DFT results

Compound	Symmetry	System	Theory	Result
NiZnGaAl	F-43m, #216	-	SevenNet-l3i5 (machine-learned potential)	lowest q = 0 optical phonon frequency ν_opt (minus sign if imaginary) 105.0 1/cm
La3CoSn	Pm-3m, #221	+1.6% (111) biaxial strain, out-of-plane dimension fixed	DFT (LDA)	density of electronic states g(E) within roughly 0.2 eV on either side of the Fermi level 0.776 states/eV per atom; energy relative to the unstrained structure 5.778 meV per atom; average in-plane stress (σxx + σyy)/2 (tensile > 0) 2.027 GPa